{"formula": "a free-standing (111) film of 5 cation layers cut from polar orthorhombic (Pca21) Hf0.5Zr0.5O2", "case": "polar axis c, Hf and Zr in alternate planes, at -1.5% biaxial strain, with 1 × (OH⁻ added on the positive face and H⁺ added on the negative face) per 44 Å² cell", "xc": "r2SCAN+rVV10", "remark": "not checked against measurements", "in-plane stress along the cell's 7.04 Å edge (of the equally strained bulk crystal, positive if tensile) [GPa]": -5.99, "in-plane stress perpendicular to the cell's 7.04 Å edge (of the equally strained bulk crystal, positive if tensile) [GPa]": -6.85, "in-plane shear stress magnitude along the cell's 7.04 Å edge (of the equally strained bulk crystal) [GPa]": 0.53, "surface stress along the cell's 7.04 Å edge (positive if tensile) [N/m]": 5.57, "surface stress perpendicular to the cell's 7.04 Å edge (positive if tensile) [N/m]": 3.01, "magnitude of the shear surface stress along the cell's 7.04 Å edge [N/m]": 0.15}